{"formula": "pre-reaction complex of the gas-phase protolysis RhCl(PF₃)₂ + (CH₃)₃CNH₂ → Rh((CH₃)₃CNH)(PF₃)₂ + HCl", "case": "singlet", "xc": "ωB97X-D3(BJ)", "H-Cl distance (bond that the reaction forms) [Å]": 2.55, "H-Cl Mayer bond order (bond that the reaction forms)": 0.04}
{"formula": "α-quartz SiO₂", "case": "Zr_Si–Oᵢ complex, in its lowest form at each charge", "xc": "hybrid DFT (HSE06)", "remark": "the supercell may bias an open shell's anisotropy; not checked against measurements", "transition level above the valence band top at a hydrostatic volume change of -1.5% (0/-1) [eV]": 3.680, "transition level above the valence band top at a hydrostatic volume change of +1.5% (0/-1) [eV]": 3.663, "transition level above the valence band top at -2% biaxial strain in the (001) plane (0/-1) [eV]": 3.733, "transition level above the valence band top at +2% biaxial strain in the (001) plane (0/-1) [eV]": 3.601, "transition level above the valence band top at -1% strain under uniaxial stress along [100] in the most favourable orientation (0/-1) [eV]": 3.665, "transition level above the valence band top at +1% strain under uniaxial stress along [100] in the most favourable orientation (0/-1) [eV]": 3.636}
{"formula": "amorphous In-Ga-Zn oxide (In:Ga:Zn = 4:1:1)", "case": "O atom (neighbours In at 2.04 Å (which has 5 O), In at 2.13 Å (5 O), In at 2.30 Å (6 O); 3.77 Å from the defect) at an O vacancy holding one H (charge 0; as H on metal; the missing O was bonded to 3 In; nearest metals Ga at 2.0 Å, In at 2.3 Å, In at 2.3 Å, In at 2.6 Å and In at 3.7 Å)", "xc": "HSE06 on r2SCAN geometries", "remark": "a learned potential made the glass; the structure isn't a minimum in HSE06; it may ionize in a larger cell; this form is never the stable one in HSE06", "net s spin on the atom (in its PAW sphere) [electrons]": 0.007, "net p spin on the atom (in its PAW sphere) [electrons]": 0.070}
{"formula": "TiO₂:Zn,Sb (rutile, 1 Zn_Ti + 2 Sb_Ti in 16 f.u.)", "case": "lowest arrangement found, stress-free, space group Fmm2, the ideal rutile cell's axes a ≤ b, single domain at 0 K and fixed strain", "xc": "DFT (LDA)", "remark": "the same calculation in r2SCAN+rVV10 missed its lab check; the rutile cell can't hold a distortion that may lower it; functionals disagree on whether it's polar; undoped rutile TiO2 comes out much too soft", "permittivity between fields of ±1 MV/cm (along c)": 207, "polarization induced by 1 MV/cm (along c, in the stiffer sense) [μC/cm²]": 17.44, "energy density stored at 1 MV/cm (along c, in the stiffer sense) [J/cm³]": 6.75, "polarization induced by 1 MV/cm (along c, in the softer sense) [μC/cm²]": 19.03, "energy density stored at 1 MV/cm (along c, in the softer sense) [J/cm³]": 7.40}
{"formula": "non-crystalline Ga-Zn oxide of metal composition Ga:Zn = 2:1", "case": "O atom (bonded to 1 Ga and 2 Zn; 3.83 Å from the defect) at an O vacancy (charge +2; the missing O was bonded to 2 Ga and 2 Zn; nearest metals Ga at 2.2 Å, Zn at 2.4 Å, Ga at 2.4 Å, Zn at 2.7 Å and Zn at 2.8 Å)", "xc": "DFT (r2SCAN)", "remark": "not checked against measurements; a learned potential made the glass; without the cell's charged background, about 0.2 eV higher per unit of positive charge; with the core hole its sign may differ", "initial-state O 1s binding-energy shift (relative to its element's mean in the defect-free film) [eV]": -0.07, "initial-state O 1s binding-energy shift (relative to the same atom without the defect) [eV]": 0.27}
{"formula": "amorphous In-Ga-Zn oxide (In:Ga:Zn = 3:1:1)", "case": "O atom (bonded to 3 In and 1 Ga; 3.68 Å from the defect) at an O vacancy holding one H (charge -1; as H on metal; the missing O was bonded to 2 In and 2 Zn; nearest metals Zn at 1.7 Å, In at 1.9 Å, Zn at 2.2 Å, In at 2.4 Å and Zn at 3.3 Å)", "xc": "DFT (r2SCAN)", "remark": "not checked against measurements; a learned potential made the glass; it may ionize in a larger cell; metals trap two of the electrons, and in HSE06 such forms are almost never as stable as charge +1; without the cell's charged background, about 0.2 eV higher per unit of positive charge; with the core hole its sign may differ", "initial-state O 1s binding-energy shift (relative to its element's mean in the defect-free film) [eV]": 0.24, "initial-state O 1s binding-energy shift (relative to the same atom without the defect) [eV]": -0.28}
{"formula": "zinc-blende InP", "sg": "F-43m", "case": "interstitial Sn, in the lowest form on its migration path", "xc": "DFT (PBEsol)", "remark": "a rival form or path lies close; the same calculation in r2SCAN missed its lab check", "relaxation volume (charge 0) [Å³]": 33.4}
{"formula": "non-crystalline In–Ga–Zn oxide with [In]:[Ga]:[Zn] = 1:1:2", "case": "O atom (bonded to 1 Ga and 2 Zn; 3.97 Å from the defect) at interstitial H (charge -1; as a hydroxyl; nearest metals Zn at 2.4 Å, Zn at 2.5 Å, Zn at 2.5 Å, Ga at 2.5 Å and Zn at 2.9 Å)", "xc": "LAK on r2SCAN geometries", "remark": "such values missed their lab check; a learned potential made the glass; it may ionize in a larger cell; metals trap two of the electrons, and in HSE06 such forms are almost never as stable as charge +1; the sign means little, as η is near 1", "quadrupole coupling C_Q of ¹⁷O [MHz]": 3.09}
{"formula": "hafnon (HfSiO₄)", "case": "interstitial Al (Alᵢ) diffusion, path: the lowest for long-range travel, charge +1", "xc": "DFT (r2SCAN)", "remark": "a rival form or path lies close; not checked against measurements", "migration volume (positive if pressure raises the barrier) [Å³]": -1.6, "slope of the migration barrier with tensile biaxial strain in the (001) plane [meV/%]": 0, "slope of the migration barrier with tensile strain under uniaxial stress along [100] (minimum over orientations) [meV/%]": -4, "slope of the migration barrier with tensile strain under uniaxial stress along [100] (maximum over orientations) [meV/%]": 4}
{"formula": "MgO", "sg": "Fm-3m", "case": "Li on Mg's site next to N on O's site, charge 0, spin 1, about C2v symmetry, nucleus: O with 5 Mg at 2.06 to 2.09 Å and 1 Li at 2.16 Å, 2.98 Å from the atom with the most spin, mean of 4 alike", "xc": "hybrid DFT (HSE06)", "net p spin on the atom (in its PAW sphere) [electrons]": 0.027}
{"formula": "WC", "sg": "P6̄m2", "case": "B bound to the C vacancy, B next to 6 W and 2 C", "xc": "RPBE on rescaled r2SCAN geometries", "remark": "not checked against measurements", "binding energy of interstitial B to the vacancy (positive if they attract, without zero-point energy) [eV]": 2.55, "binding energy of interstitial B to the vacancy (positive if they attract, with zero-point energy from r2SCAN) [eV]": 2.55}
{"formula": "hexagonal GaN", "case": "Li_Ga–Sn_Ga complex, charge -1, Cs symmetry", "xc": "HSE06 at r2SCAN's lattice", "mean distance from Li to 4 N neighbours (for the defect's Li) [Å]": 2.027}
{"formula": "non-crystalline In–Ga–Zn oxide with [In]:[Ga]:[Zn] = 2:3:1", "case": "O atom (bonded to 2 Ga and 1 Zn at 1.83 to 1.91 Å), defect-free, quenched sample 6", "xc": "LAK on r2SCAN geometries", "remark": "such values missed their lab check; a learned potential made the glass", "quadrupole coupling C_Q of ¹⁷O [MHz]": 5.41}
{"formula": "Mo atom inserted into amorphous La₂Si₂O₇", "case": "mean over cells' lowest sites", "xc": "DD-PBE0 on r2SCAN geometries", "remark": "not checked against measurements; a learned potential made the glass; this method may prefer other sites", "transition level above valence band (+5/+4) [eV]": 3.25}
{"formula": "InAlP₂", "sg": "P4̄m2", "case": "Sb_Al center", "xc": "r2SCAN with HSE06 band edges", "highest stable charge [e]": 2, "lowest stable charge [e]": -1}
{"formula": "F interstitial in amorphous In-Zn-O (In:Zn = 1:1)", "case": "mean over 5 sites with 1 In + 2 Zn around the defect's anion, Fermi level at the conduction band minimum, against ½F2", "xc": "hybrid DFT (HSE06)", "remark": "a learned potential made the glass; not checked against measurements", "formation energy (charge -1) [eV]": -2.85}
{"formula": "RuSi", "sg": "Pm3̄m", "case": "in shear on (112) along [11-1], other stresses relaxed", "xc": "DFT (r2SCAN)", "remark": "past the first instability in r2SCAN", "volume change (at 14% shear strain) [%]": 1.8, "volume change (at 17.5% shear strain) [%]": 2.7, "volume change (at 21% shear strain) [%]": 3.8, "volume change (at 24.5% shear strain) [%]": 4.9, "volume change (at 28% shear strain) [%]": 6.2, "volume change (at 31.5% shear strain) [%]": 7.4}
{"formula": "hexagonal La2O3", "sg": "P-3m1", "case": "N on O's site next to Zr on La's site, charge +1, spin 1/2, on the O site with 6 La at a mean 2.73 Å, about C1 symmetry, nucleus: O with 1 Zr at 2.13 Å and 3 La at 2.46 to 2.58 Å, 2.65 Å from the atom with the most spin", "xc": "PBEsol on HSE06 geometries", "remark": "this charge is never the stable one", "isotropic ¹⁷O hyperfine coupling a [MHz]": -17.0, "axial ¹⁷O hyperfine coupling b (A∥ = a + 2b) [MHz]": -16.3, "quadrupole coupling eQVzz/h of ¹⁷O [MHz]": -1.51, "net spin on the atom (in its Voronoi cell) [electrons]": 0.106}
{"formula": "non-crystalline In–Ga–Zn oxide with [In]:[Ga]:[Zn] = 1:4:1", "case": "O atom (neighbours Ga at 1.81 Å (which has 4 O), Zn at 1.93 Å (4 O), Ga at 2.02 Å (4 O); 2.62 Å from the defect) at interstitial H (charge -1; as H on metal; nearest metals Ga at 1.6 Å, Zn at 2.7 Å, Ga at 3.1 Å, Ga at 3.2 Å and Zn at 3.3 Å)", "xc": "HSE06 on r2SCAN geometries", "remark": "such values missed their lab check; a learned potential made the glass; usually not the lowest form at this charge", "quadrupole coupling C_Q of ¹⁷O [MHz]": 4.43, "field-gradient asymmetry η": 0.67}
{"formula": "monoclinic HfO₂", "case": "Vac_O–Hᵢ complex, on the O site with 3 Hf neighbours at a mean 2.08 Å, net spin 0 μB at charge +1 and 1 μB at charge 0", "xc": "hybrid DFT (HSE06)", "remark": "one charge is never the lowest (negative U); from an extrapolated curve; such barriers missed their lab check, and real ones can be far lower", "classical capture barrier from the configuration-coordinate curves (electron capture at charge +1) [eV]": 0.04, "Marcus capture barrier (electron capture at charge +1) [eV]": 0.05}
{"formula": "wurtzite Zn₀.₆₇Mg₀.₃₃O(0001) sandwiched between short-circuited Hf(0001) electrodes", "case": "8 cation planes thick, ordered alloy with zigzag chains of the rarer cation, hcp Hf strained to fit the film, single domain, at the interface that the polarization points toward", "xc": "r2SCAN+rVV10", "remark": "not checked against measurements; an interface reacted; the film reconstructed here", "distance from the film's outermost cations to the electrode's first plane [Å]": 2.43, "buckling of the electrode's first plane [Å]": 0.09, "Bader charge of the nearer half of the electrode [e/nm²]": 19.36, "mean Bader charge of the film's outermost O [e]": -1.48, "greatest height of the film's O beyond its outermost cations [Å]": 3.72}
{"formula": "IrClF₅ + HCl → IrCl₂F₄ + HF TS (protolysis, gas phase)", "case": "quartet path, step 2 of 2", "xc": "ωB97X-D3(BJ)", "Ir-F distance (bond that the reaction breaks) [Å]": 2.66, "Ir-F Mayer bond order (bond that the reaction breaks)": 0.14, "H-Cl distance (bond that the reaction breaks) [Å]": 3.78, "H-Cl Mayer bond order (bond that the reaction breaks)": 0.00, "Ir-Cl distance (bond that the reaction forms) [Å]": 3.06, "Ir-Cl Mayer bond order (bond that the reaction forms)": 0.16}
{"formula": "a single Pt adatom at a close-packed step of Nb(110)", "xc": "transition-state theory on RPBE with PBEsol's prefactor", "remark": "the same calculation in r2SCAN+rVV10 missed its lab check on barriers; the slab's magnetism may be an artefact", "rate per path of hopping on the terrace (25 °C) [s⁻¹]": 2600, "rate per path of hopping on the terrace (100 °C) [s⁻¹]": 140000, "rate per path of hopping on the terrace (250 °C) [s⁻¹]": 1.4e+07, "rate per path of hopping on the terrace (400 °C) [s⁻¹]": 1.7e+08}
{"formula": "amorphous Al2O3 on amorphous InGa3Zn2O8", "case": "Ga atom (bonded to 3 O at 1.86 to 1.98 Å and 1 Zn at 2.39 Å; 1.4 Å from the defect's centre; 0.6 Å into the amorphous InGa3Zn2O8 from the interface) at an O vacancy (charge 0; 0.2 Å into the amorphous InGa3Zn2O8 from the interface) in a stack", "xc": "r2SCAN ΔSCF on HSE06 geometries", "remark": "atoms' shifts narrowly missed their lab check; one small model of the interface", "core-level Ga 2p binding-energy shift (relative to the mean line inside the amorphous InGa3Zn2O8 without the defect) [eV]": -0.71}